Calculated properties

Task: estimate the r²SCAN result for Sm₂Co₂Ga (Immm) (element: Ga).
Answer: principal component of the electric field gradient at the gallium nucleus 5.78 10²¹ V/m², field-gradient asymmetry (V_xx − V_yy)/V_zz at the Ga nucleus 0.56, C_Q(⁶⁹Ga) 23.88 MHz and pure quadrupole resonance frequency of ⁶⁹Ga 12.55 MHz